DFT results

r2SCAN, of the electrons alone, at long wavelengths run on Zr5F16 [P4/nnc] finished: refractive index = 2.086, birefringence = 0.677
r2SCAN, of the electrons alone, at long wavelengths run on LaPaO4 [I41/amd] finished: refractive index = 2.274, birefringence = 0.033
r2SCAN, of the electrons alone, at long wavelengths run on KTeO3 [Fm-3m] finished: refractive index = 2.786, birefringence = 0.000
r2SCAN, of the electrons alone, at long wavelengths run on LiMgN [P4/nmm] finished: refractive index = 2.254, birefringence = 0.049
r2SCAN, of the electrons alone, at long wavelengths run on Ruddlesden–Popper K2SrTa2O7 finished: refractive index = 1.959, birefringence = 0.111
r2SCAN, of the electrons alone, at long wavelengths run on CsSi4(SeH)3Se7 [R3] finished: refractive index = 1.989, birefringence = 0.033
r2SCAN, of the electrons alone, at long wavelengths run on MgIn2F4 [I4/mmm] finished: refractive index = 2.021, birefringence = 0.105
r2SCAN, of the electrons alone, at long wavelengths run on KAgO [I4/mmm] finished: refractive index = 1.912, birefringence = 0.229